According to r²SCAN, LiHfSe2 (P-3m1) has a cell parameter a of 3.716 Å, a c of 6.627 Å, a density of 7.195 g cm⁻³, a mean nearest-neighbour distance of 2.705 Å and an avg. distance from Hf to its 6 NNs of 2.700 Å.
According to SevenNet-l3i5 (machine-learned potential), WRu3Si4 (R3, No. 146) has a V/N of 13.6 Å^3/atom.
According to PBEsol, ordered Cd0.5Mg0.5S0.25Te0.75 (P3m1, No. 156) has an elastic modulus C13 of 29.30 GPa, an elastic modulus C33 of 66.19 GPa, an elastic modulus C44 of 11.00 GPa, a VRH Poisson's ratio of 0.356, a polycrystalline P-wave velocity of 3.566 km s⁻¹ and a v_t (polycrystal) of 1.684 km s⁻¹.
According to HSE06, Nb6C2O3N (Cm, No. 8) has a V/N of 11.6 Å^3/atom.
According to PBEsol+DMFT, MoCrN (P4/nmm, No. 129) (lattice parameters set to NbCrN values) has a largest long-lived d-shell local moment in the paramagnetic state of 0.231 Bohr magnetons, a highest instantaneous on-site magnetic moment of the d electrons of 1.969 Bohr magnetons and a QP mass enhancement of 1.270.
At the HSE06 level, MoIr5 (Cmmm, No. 65) shows a formation energy from the elements of -0.25 eV/atom.
At the PBEsol level, BaSr2W2O9 (R3m, No. 160) (remark: doubtful) shows a hole effective mass (harmonic mean over directions) of 1.492 m₀.
At the vdW-DF-C09 level, TiVS2Te2 (P-6m2, No. 187) shows a net spin moment of 0.14 μ_B/atom.
According to SG4, LaGaZn (C2/m, No. 12) has a formation energy from the elements of -0.56 eV/atom.
At the N12 level, Ca2ScNbO6 (Fm-3m) shows a V/N of 12.5 Å^3/atom.
According to PBEsol, Pb2CdSe2Te (P-3m1, No. 164) has an elastic modulus C13 of 43.99 GPa, an elastic modulus C33 of 76.56 GPa, an elastic modulus C44 of 29.03 GPa, a VRH Poisson's ratio of 0.328, a polycrystalline P-wave velocity of 3.220 km s⁻¹ and a v_t (polycrystal) of 1.631 km s⁻¹.
According to r²SCAN, BeZn3Se4 (Pm, No. 6) ((010) biaxial strain, ε = +0.8%) has a V/N of 21.5 Å^3/atom.